DFT results

Compound & Space group & Theory & Mean distance between the silver site and the 2 closest atoms [Å] \\
\hline
AgCrO2 & C2/m & PBEsol & 2.097 \\